r²SCAN run on SnGeCSi9 (space group Cm) finished: avg. distance from Ge to its 4 NNs = 2.363 Å, avg. distance from C to its 4 NNs = 2.093 Å
GGA-PBEsol run on Mg2SnSiN4 (space group Pc) finished: ε(0) = 9.5
vdW-DF-C09 run on monoclinic W4MoC5 (space group Cm, No. 8), neutral C-site vacancy (V_C) (site 4 of 5), 30-site supercell, all Δμ = 0 relative to the elemental phases (remark: doubtful: it includes the strain energy of another functional's geometry) finished: defect formation enthalpy ΔHf = 2.95 eV
r²SCAN run on monoclinic HfTa2C3 (space group P2/m, No. 10), C-site Si (Si_C) (site 2 of 4), with 16.7% silicon finished: cell length a = 5.685 Å, b-axis lattice constant = 3.242 Å, lattice parameter c = 8.172 Å, avg. dopant–NN distance (6 neighbors) = 2.523 Å, volumetric strain based on volume per atom = 8.993 %
MACE-MPA-0 (machine-learned potential) run on cubic rubidium auride (RbAu) (space group Pm-3m, No. 221), (110) slab, 14.8 Å thin film finished: γ_surf = 0.17 J m-2
GGA-PBEsol run on defect chalcopyrite mercury gallium selenide (space group I-4, No. 82), neutral Se antisite on the Ga site (Se_Ga) (site 2 of 2), 35-site supercell, all Δμ = 0 relative to the elemental phases finished: defect formation enthalpy ΔHf = 3.07 eV
HSE run on monoclinic ZrTiS4 (space group P2_1/m, No. 11), neutral S self-interstitial (S_i), 24-atom simulation cell finished: theoretical max. energy gap near EF = 1.175 eV, theoretical gap between the highest occupied and lowest unoccupied levels = 1.175 eV
GLLB-SC run on β-Si3N4 (space group P63/m) finished: theoretical band gap Eg = 7.09 eV; vs experiment: Si3N4 (amorphous): band gap = 5.0 eV (stoichiometric)
PET-MAD-S 1.6 (machine-learned potential) run on CaAl2C2 (space group P2/m) finished: E_f = 0.08 eV per atom
GGA-PBE run on rhombohedral antimony, (0001) slab, 18.4 Å thin film finished: average DOS within approximately ±0.2 eV of the Fermi level = 0.113 states/eV per atom
GGA-PBE run on rock-salt ScN (space group Fm-3m), (001) surface, 15.7 Å film (remark: doubtful: it includes the strain energy of another functional's geometry) finished: γ_surf = 1.21 J m-2
DFT-LDA run on trigonal In6Ga4Al2As9N3 (space group P3m1, No. 156) (remark: doubtful: it includes the strain energy of another functional's geometry) finished: E_f = -0.13 eV per atom
RPBE run on trigonal PbSn2Se3 (space group P-3m1, No. 164) (remark: doubtful: it includes the strain energy of another functional's geometry) finished: E_f = -0.39 eV per atom
MACE-MPA-0 (machine-learned potential) run on AlGa3P4 (space group P-43m), Si substituting for Ga, 1 in 12 finished: ΔE_sub = 0.86 eV
AM05 run on trigonal Si3CGe2 (space group P3m1, No. 156), neutral Ge-site vacancy (V_Ge) (site 2 of 2), 24-atom simulation cell finished: average DOS within approximately ±0.4 eV of the Fermi level = 0.246 states/eV per atom
GGA-PBEsol run on B20 PtAl (space group P2_13, No. 198), (001) slab, 9.7 Å thin film finished: work function φ = 4.60 eV